ordered W$_{0.25}$Mo$_{0.75}$N [No. 164], neutral O in an interstitial position, 32-atom cell by DFT (LDA) → density of states within about 0.4 eV of the Fermi energy 0.400 states/eV per atom